Calculated properties

The model's 7 W atoms bonded to eight W and two O in the electrode in a stack of monoclinic HfO2(010) between W(110) electrodes with 5.6 more O per nm² was studied in PBEsol on r2SCAN geometries (remark: atoms' shifts narrowly missed their lab check; one small model of the interface), where its mean initial-state W 4f binding-energy shift (relative to the mean line inside the electrode) equals 0.34 eV, its lowest initial-state W 4f binding-energy shift (relative to the mean line inside the electrode) equals 0.10 eV and its highest initial-state W 4f binding-energy shift (relative to the mean line inside the electrode) equals 0.62 eV.